Calculated properties

Q: What does DD-r2SCANH give for GeH3Cl (Cmc21)?
A: The calculated smallest direct gap is 8.153 eV.